Calculated properties

## (110)-oriented Cu8Fe surface in I4/mmm, tetragonal, 10.7 Å film
r²SCAN results
remark: not the ground state
DOS within ~0.2 eV of EF: 0.474 states/eV per atom
spin polarization near the Fermi level: -42.23 %
largest on-site spin moment: 3.104 μB

## (010)-oriented Al3Zn surface in C2/m, monoclinic, 4.2 Å film
LDA results
DOS within ~0.2 eV of EF: 0.423 states/eV per atom

## (100)-oriented In2IrO6 surface in Pnnm, orthorhombic, 10.0 Å film
HSE06 results
DOS within ~0.2 eV of EF: 0.212 states/eV per atom

## (10-10)-oriented Co3Fe surface in P-3m1, trigonal, 4.2 Å film
HSE06 results
DOS within ~0.2 eV of EF: 0.297 states/eV per atom
spin polarization near the Fermi level: -22.18 %
largest on-site spin moment: 3.281 μB